First-principles data

Ta(NH2)(HI)I2 adsorbed on N-terminated ε-TaN(10-11)
functional: rev-vdW-DF2
remark: some starts fell apart, so it may be short-lived
minimum adsorbate–surface Ta–N distance: 2.15 Å
d_min(Ta_ads-Ta_surf): 2.82 Å
minimum adsorbate–surface I–Ta distance: 2.87 Å
minimum adsorbate–surface N–Ta distance: 2.20 Å
longest Ta–I bond in the adsorbed species: 2.96 Å
I-H bond length of the adsorbed species: 1.67 Å